Computed values

With r2SCAN, we obtain for a pair made of Ti on the Si site and a C self-interstitial in 4H-CSi (P6_3mc, no. 186) (4H polytype, charge +2, on the Si site with 4 C at 1.88 to 1.89 Å and the C site with 4 Si at 1.89 Å) (remark: such values missed their lab check) an initial-state C 1s binding-energy shift from the perfect crystal (one atom 4.3 Å from the defect's centre) of 0.97 eV. With ωB97M-V//ωB97X-D3(BJ), we obtain for the abstraction reaction CrO2Cl2 + SiH3 → CrO2Cl + SiH3Cl in the gas phase (remark: this method missed its lab check on transition metals' reaction enthalpies) a reaction enthalpy at 298 K of -200.3 kJ/mol, a Gibbs energy of reaction at 100 °C and 1 bar of -208.9 kJ/mol, a Gibbs energy of reaction at 200 °C and 1 bar of -210.7 kJ/mol, a Gibbs energy of reaction at 300 °C and 1 bar of -212.2 kJ/mol and a Gibbs energy of reaction at 400 °C and 1 bar of -213.7 kJ/mol. With optB88-vdW on rev-vdW-DF2 geometries, we obtain for an ordered monolayer of the thiol C12H23F3S (R-SH → RS* + H*, R = 12,12,12-trifluorododecyl, H* on a surface anion) on Al2O3(0001) (α phase, clean surface) (remark: not checked against measurements; a small difference, which magnifies errors; at one density or more, protons moved, so the layer isn't quite the equation's product; at one density or more, includes a rearrangement of the surface; at one density or more, a surface atom has sunk, which raises the work function, and another form may be as low) a reaction energy per added molecule (on going from 3.41 to 3.83 per nm², negative if favourable) of -3.2 eV. With r2SCAN, we obtain for a Zn atom (bonded to 4 O; 2.97 Å from the defect) at an O vacancy holding one H (charge -1; as H on metal; the missing O was bonded to 1 In and 2 Ga; nearest metals Ga at 1.9 Å, Ga at 1.9 Å, Zn at 3.0 Å, Ga at 3.1 Å and Ga at 3.2 Å) in amorphous phase of In-Ga-Zn-O with 1:2:1 cation stoichiometry (remark: not checked against measurements; a learned potential made the glass; it may ionize in a larger cell; metals trap two of the electrons, and in HSE06 such forms are almost never as stable as charge +1; includes a lasting rearrangement of the glass; without the cell's charged background, about 0.2 eV higher per unit of positive charge; with the core hole its sign may differ) an initial-state Zn 1s binding-energy shift (relative to its element's mean in the defect-free film) of 0.23 eV and an initial-state Zn 1s binding-energy shift (relative to the same atom without the defect) of -0.10 eV. Calculations on initially bare monoclinic HfO2(-111), after adsorbing 3.1 HCl per nm² (1.31 nm² cell) with rev-vdW-DF2//r2SCAN+rVV10 (remark: a rebuilt layer, which a real surface needn't reach) yield a shift of the vacuum level from the unmodified surface (against the potential deep in the slab) of 0.24 eV. With r2SCAN, we obtain for a free-standing 1.27 nm thick (110) film of AlTi (P4/mmm, no. 123) (indices of the four-atom cell, 9 atomic layers, both faces Al-terminated) (remark: this method missed its lab check on elements' work functions) a work function of 4.18 eV. With r2SCAN+rVV10 with HSE06 band edges, we obtain for vanadium on the Bi site in rhombohedral Bi2Te3 (remark: such peaks were too low in GaN; this method missed its lab check on levels) an emission peak if radiative (electron capture at charge 0) of 0.40 eV. Calculations on a Ga atom (with a share of the trapped electrons; neighbours O at 1.87, 1.89 and 1.93 Å; nearest metal In at 2.69 Å; 1.6 Å from the defect) at an O vacancy (charge 0; the missing O was bonded to 1 In and 2 Ga; nearest metals Ga at 1.6 Å, In at 1.7 Å, Ga at 2.8 Å, Ga at 3.2 Å and Ga at 3.6 Å) in amorphous phase of In-Ga-Zn-O with 2:3:1 cation stoichiometry with LAK on r2SCAN geometries (remark: such values missed their lab check; a learned potential made the glass; includes a lasting rearrangement of the glass) yield a quadrupole coupling C_Q of ⁷¹Ga of -14.7 MHz and a field-gradient asymmetry η of 0.37. With DD-r2SCAN, we obtain for a pair made of an As substitutional and an interstitial Cl atom in diamond cubic Si (net spin 1 μB at charge +1 and 0 μB at charge 0, in a metastable form at charge 0) (remark: one charge is never the lowest (negative U); one vibration describes it poorly; such barriers missed their lab check, and real ones can be far lower) a Marcus capture barrier (electron capture at charge +1) of 0.01 eV. Calculations on SiHCl3* → SiCl3* + H* on CoSi2(111), Si-terminated, 6.3 CH2CHCH2 nm⁻² precoverage (1.12 nm² cell) with optB88-vdW//rev-vdW-DF2 (remark: the same calculation in rev-vdW-DF2 missed its lab check on clean surfaces' barriers; the surface itself rearranges; the barrier may be too high, as the path starts above the reactants' lowest state; the layer rearranges into a higher form than its reference, and a lower one may exist; the search may have missed a lower arrangement of the layer; the barrier may be too low, as DFT didn't follow the whole path) yield an activation barrier from the adsorbed reactant of 2.06 eV. Calculations on Co on the Al site in Al3As4In (P-43m, no. 215) (an ordered alloy) with r2SCAN yield a Bader charge of the Co atom (defect charge +1) of 0.44 e, a Bader charge of the Co atom (defect charge -1) of 0.59 e and a Bader charge of the Co atom (defect charge -2) of 0.37 e. Calculations on Zn-substituted BAs (F-43m, 1.56% Zn occupancy on the B site, 5.7×10²⁰ cm⁻³) (periodic array of neutral dopants, at the undoped r2SCAN lattice, no spin-orbit coupling) with LAK on r2SCAN geometries (remark: the same calculation in HSE06 missed its lab check; the mass is rough, as the band is strongly mixed) yield an optical effective mass of the holes of 0.385 m_e and a unscreened plasma energy of 1.43 eV. With HSE06 ΔSCF on r2SCAN+rVV10 geometries, we obtain for a C atom (bonded to 3 H and C; one of 2 alike) of intact adsorbed AlMe2(OiPr) on bare (-111) surface of monoclinic ZrO2 (coverage 0.75 per nm²) (remark: not checked against measurements) a core-level C 1s binding-energy shift (relative to C bonded to 3 H and C in gaseous AlMe2(OiPr)) of -0.53 eV. Calculations on Ga_Si close to the SiO2–Si3N4 interface (1.1 Å into the amorphous SiO2 from interface 2, at a site bonded to 1 N + 3 O) with HISS (remark: one site in one model; the same calculation in HSE06 missed its lab check) yield a transition level above valence band of amorphous Si3N4 (0/-1) of 0.52 eV. Calculations on an ordered monolayer of the thiol C11H24OS (R-SH → RS* + ½ H2, R = 11-hydroxyundecyl) on clean Au(111) (4.58 molecules per nm², 1 per cell) with BEEF-vdW on rev-vdW-DF2 geometries (remark: not checked against measurements; without the metal adatoms that real thiolates bind; without the herringbone reconstruction) yield a reaction energy per molecule (from the uncoated surface and the gas, negative if favourable) of -0.77 eV. Calculations on a near-interface Ge dangling bond backed by three Ge, SiO2 on Ge(001) (1.1 Å into the Ge from interface 2, total charge 0, reaction: Ge• + HF → Ge-F + H) with HISS (remark: one path at one site in one model; not checked against measurements) yield an energy of the initial state relative to the neutral dangling bond alone and HF in the gas of -0.30 eV, an energy of the final state relative to the neutral dangling bond alone and HF in the gas of 1.47 eV and a reaction energy from separated reactants to separated products of 1.47 eV. Calculations on the Ga vacancy (V_Ga) near the Al2O3/Ga-terminated GaAs(001) interface (0.1 Å into the GaAs from interface 1, the upper cation-terminated (001) face of GaAs against Al2O3, at a site bonded to 2 As + 3 O, Fermi level at the VBM of GaAs, against α-Ga) with HSE06 (remark: one site in one model; includes a wider rearrangement of the stack; a hybrid's energy for a metal is a doubtful reference; not checked against measurements) yield a formation energy (charge -1) of 3.08 eV. With HSE06 on r2SCAN geometries, we obtain for an O atom (bonded to 2 Ga and 1 Zn; 3.76 Å from the defect) at an O vacancy holding two H (charge 0; as two H on metals; the missing O was bonded to 2 Ga and 2 Zn; nearest metals Ga at 2.2 Å, Ga at 2.4 Å, Zn at 2.5 Å, Zn at 2.6 Å and Ga at 3.6 Å) in non-crystalline Ga-Zn oxide of metal composition Ga:Zn = 2:1 (remark: such values missed their lab check; a learned potential made the glass; the sign means little, as η is near 1) a quadrupole coupling C_Q of ¹⁷O of -4.65 MHz. With r2SCAN, we obtain for a Zn atom (bonded to 4 O; 2.74 Å from the defect) at interstitial H (charge +1; as a hydroxyl; nearest metals Zn at 2.4 Å, Zn at 2.4 Å, Zn at 2.7 Å, In at 2.8 Å and Ga at 2.9 Å) in amorphous InGaZnO4 of low density (5.24 g/cm³) (remark: such values missed their lab check; a learned potential made the glass; includes a lasting rearrangement of the glass) a quadrupole coupling C_Q of ⁶⁷Zn of -22.3 MHz and a field-gradient asymmetry η of 0.66. With LAK on r2SCAN geometries, we obtain for an O atom (bonded to 2 In, 1 Ga and 1 Zn; 2.48 Å from the defect) at interstitial H (charge -1; as H on metal; nearest metals In at 1.8 Å, Zn at 2.0 Å, In at 2.6 Å, Ga at 3.0 Å and Ga at 3.2 Å) in amorphous In-Ga-Zn oxide (In:Ga:Zn = 4:1:1) (remark: such values missed their lab check; a learned potential made the glass; usually not the lowest form at this charge) a quadrupole coupling C_Q of ¹⁷O of -3.07 MHz. Calculations on a free-standing 2.98 nm thick (001) film of Si2Ti (Fddd, no. 70) (with a the shortest axis and c the longest, 14 atomic layers, with 5.1 F atoms/nm² adsorbed in an ordered layer on the top face) with PBEsol on rescaled r2SCAN geometries (remark: not checked against measurements) yield an adsorption energy per F atom (against ½ F2, negative if bound, without zero-point energy) of -4.42 eV. Calculations on the etch step *TiI + *I → TiI2(g) (the Ti is an adatom, and takes I from the terrace) on Ti(0001) with 3.4 I/nm² on the terrace (1.19 nm² cell) with transition-state theory on r2SCAN+rVV10 (remark: not checked against measurements; r2SCAN+rVV10's magnetism here may be an artefact; the products lie above the transition state; the saddle may be that of another motion) yield a log10 of the rate constant of crossing the barrier in s⁻¹ (25 °C) of 10.9, a log10 of the rate constant of crossing the barrier in s⁻¹ (250 °C) of 11.3 and a log10 of the rate constant of crossing the barrier in s⁻¹ (600 °C) of 11.5. Calculations on substitutionally doped 2H-MoS2 (P63/mmc, Ti on Mo, site fraction 12.5%, N_Ti = 2.3×10²¹ cm⁻³) (bulk layered crystal, periodic array of neutral dopants, at the undoped r2SCAN+rVV10 lattice, no spin-orbit coupling) with HSE06 on r2SCAN+rVV10 geometries (remark: not checked against measurements; its carriers are neither clearly free nor bound) yield a shift on doping of the lowest level into which the conduction band edge splits of 0.085 eV, a spectral weight of the lowest level into which the conduction band edge splits of 51 %, a shift on doping of the second-lowest level into which the conduction band edge splits of 0.128 eV, a spectral weight of the second-lowest level into which the conduction band edge splits of 16 %, a shift on doping of the third-lowest level into which the conduction band edge splits of 0.264 eV and a spectral weight of the third-lowest level into which the conduction band edge splits of 22 %. Calculations on the product complex of the gas-phase protolysis RhCp(CO)2 + CH3CH2OH → Rh(CH3CH2O)(CO)2 + CpH (singlet) with PBE0-D3(BJ)//ωB97X-D3(BJ) (remark: not checked against measurements) yield an enthalpy at 298 K relative to the separated reactants of 75.3 kJ/mol.